Calculated properties

crystal	space group	functional	remark	calculated band gap with spin-orbit coupling [eV]
Er5 Ni2 Te2	Cmcm	r²SCAN	4f levels left out	0.00
Hf13 S24	P-1	r²SCAN	-	0.00